Calculated properties

PET-OMat-S+D3(BJ) (machine-learned potential) predicts that Zn8S3Se5 [R3m] has a formation enthalpy of -0.73 eV/atom.
LAK gives Cu2Sb [Fm-3m] an average DOS within approximately ±0.2 eV of the Fermi level of 0.392 states/eV per atom and a mean carrier speed at the Fermi energy of 8.773 10⁵ m/s.